DFT results

r²SCAN run on Ta2CuLiS4 in R-3m, rhombohedral, (0001) facet finished: ionization potential = 1.96 eV
r²SCAN run on Rh2Al2ZnO7 in R3m, rhombohedral, (11-20) facet finished: ionization potential = 5.19 eV
vdW-DF3-opt2 run on BiTlCl6 in C2/m, monoclinic, (100) facet finished: ionization potential = 7.81 eV
r²SCAN run on NaCl-type strontium monosulfide, (100) facet finished: ionization potential = 4.76 eV